{"compound": "amorphous SiO2 dried to 1.4 free OH per nm², with strained Si atoms exposed", "system": "reaction MoCl5 → MoCl4* + Cl* (opening one of the surface's Si-O bonds), 1.45 nm² cell", "method": "optB88-vdW//r2SCAN+rVV10", "remark": "not checked against measurements; one patch of a glass that a learned potential made; the slab has a lower form", "reaction energy (from the separated reactants to the adsorbed products) [eV]": -3.00}
{"compound": "amorphous In-Zn oxide (In:Zn = 1:3)", "system": "Zn atom (bonded to 4 O; 3.70 Å from the defect) at an O vacancy (charge 0; the missing O was bonded to 4 Zn; nearest metals Zn at 1.5 Å, Zn at 1.9 Å, Zn at 2.2 Å, Zn at 2.3 Å and Zn at 3.3 Å)", "method": "LAK on r2SCAN geometries", "remark": "such values missed their lab check; a learned potential made the glass; includes a lasting rearrangement of the glass; the sign means little, as η is near 1", "quadrupole coupling C_Q of ⁶⁷Zn [MHz]": 22.6}
{"compound": "V_O near the a-Al2O3/bixbyite-In2O3(001) interface", "system": "2.4 Å into the bixbyite In2O3 from interface 1, total charge 0, reaction: the O vacancy + H2 → 2 H on its cations", "method": "r2SCAN + transition-state theory with a kT/h prefactor", "remark": "one path at one site in one model; the products have a lower arrangement; not checked against measurements", "log10 of the zero-point-corrected reverse rate per second (at 125 °C)": -2.6, "log10 of the zero-point-corrected reverse rate per second (at 400 °C)": 4.0}
{"compound": "dissociation of SiH3OC(CH3)(CHC(CH3)(O))* into acac* and SiH3* on Si-terminated CoSi2(111)", "system": "acac: acetylacetonate", "method": "optB88-vdW//rev-vdW-DF2", "remark": "the same calculation in rev-vdW-DF2 missed its lab check; a lower, chelated state may have been missed", "activation barrier from the adsorbed reactant [eV]": 0.72}